Calculated properties

formula & space group & case & method & remark & result \\
\hline
Mg15NiO16 & No. 131 & - & r²SCAN0 & - & formation energy -2.18 eV per atom \\
MoFeAs2 & No. 62 & - & DFT-r2SCAN & - & formation energy -0.18 eV per atom \\
Ag4Ru4O13 & R-3m & (11-20) surface & DFT-r2SCAN & - & surface energy 0.85 J m-2 \\
Zn2W3O8 & No. 186 & - & DFT-r2SCAN & - & ρ_calc 9.32 g/cc; energy relative to competing phases -8 meV/atom; cohesive energy of the solid 5.78 eV per atom \\
Cs2SiTe3 & No. 84 & - & r²SCAN+rVV10 & - & elongation of the Wulff shape 1; equilibrium morphology flatness 1.44; weighted surface energy of the Wulff shape 0.18 J m-2; ΔEf (5 nm particle) -0.741 eV per atom; equilibrium morphology sphericity 0.92 \\
CaY2Sb2Te & No. 71 & - & DFT-r2SCAN & - & magnetic moment 0.00 μB/atom \\
CoPt7 & Fm-3m & neutral Co vacancy, Co-rich & DFT-r2SCAN & - & formation energy 0.82 eV \\
thorium oxydifluoride & No. 165 & - & DFT-HSE06 & - & calculated VBM–CBM gap 7.18 eV \\
anorpiment (arsenic(III) sulfide) & - & - & r²SCAN+rVV10 & no self-trapped carrier was found & self-trapped hole (STH) binding energy 0.00 eV \\
Li2GeI4 & No. 166 & - & r²SCAN+rVV10 & - & mean atomic volume 33.4 Å3/atom \\
Cs2HfO3 & No. 62 & (0 0 1)-oriented surface & r²SCAN+rVV10 & - & surface energy 0.30 J m-2 \\
LaPd2Ga3 & No. 191 & - & DFT-r2SCAN & - & ρ_calc 8.47 g/cc; energy relative to competing phases 19 meV/atom; cohesive energy of the solid 4.24 eV per atom; density of states at the Fermi level 0.38 per eV per atom \\